First-principles data

With AK13, we obtain for a neutral Al vacancy in Al2B5N7 in Cm (70-atom cell) (remark: doubtful) a computed largest spacing between adjacent energy levels near the Fermi level of 1.728 eV.